Task: estimate the r2SCAN result for MgZrRuPt (No. 216).
Answer: Zr 4d partial density of states at the Fermi level per eV per Zr atom 0.15, Ru 4d partial density of states at the Fermi level per eV per Ru atom 0.16 and Pt 5d partial density of states at the Fermi level per eV per Pt atom 0.077

Task: estimate the r2SCAN+U result for ι-Ce7O12.
Answer: Ce 5d partial density of states at the Fermi level per eV per Ce atom 0.034, Ce 4f partial density of states at the Fermi level per eV per Ce atom 3.61 and O 2p partial density of states at the Fermi level per eV per O atom 0.027

Q: What does r2SCAN give for PtAu2Zn3 (C2/c)?
A: The Pt 5d partial density of states at the Fermi level per eV per Pt atom is 0.25, the Au 5d partial density of states at the Fermi level per eV per Au atom is 0.057 and the Zn 3d partial density of states at the Fermi level per eV per Zn atom is 0.008.

Q: What does r2SCAN give for Cu3InCr8S16 (No. 160)?
A: The Cu 3d partial density of states at the Fermi level per eV per Cu atom is 0.48, the In 5s partial density of states at the Fermi level per eV per In atom is 0.002, the In 5p partial density of states at the Fermi level per eV per In atom is 0.009, the Cr 3d partial density of states at the Fermi level per eV per Cr atom is 0.24 and the S 3p partial density of states at the Fermi level per eV per S atom is 0.27.